First-principles data

CGe3Si2Sn2 in Cm / HISS / V/N: 21.0 Å³/atom
TaNb2Au6 in R-3m, at 6 GPa / r2SCAN meta-GGA (remark: without LO-TO splitting) / maximum zone-center phonon frequency (no LO-TO splitting): 197 1/cm
AuBaIn3 in I4mm / optPBE-vdW / formation energy: -0.51 eV/atom
B2GeO6Pb in R-3 / TM / formation energy: -2.02 eV/atom
tetragonal Pt2Si / HSE12 / D(E) averaged from about 0.2 eV below to about 0.2 eV above EF: 0.193 states/eV per atom / average Fermi velocity: 13.31 10⁵ m/s
Ga2Se5 in I4/m / SCAN0 / calculated bandgap energy: 3.13 eV
Al2Ga3InP6 in Cm / HSE06 hybrid DFT / lowest optical-branch frequency at the BZ center (negative for an imaginary mode): 63.32 1/cm
FrLiS in Cmcm / rMS-RPBEl / formation energy: -1.02 eV/atom